DFT results

- SiH$_{3}$Cl(ads) → SiH$_{3}$(ads) + Cl(ads) over Cp-precovered (1.9 per nm²) Ni/Si-terminated NiSi(111), surface cell area 1.54 nm²: optB88-vdW//rev-vdW-DF2 (remark: the same calculation in rev-vdW-DF2 missed its lab check on clean surfaces' barriers; an adsorbed state may be short-lived) activation barrier relative to the adsorbed reactant 0.18 eV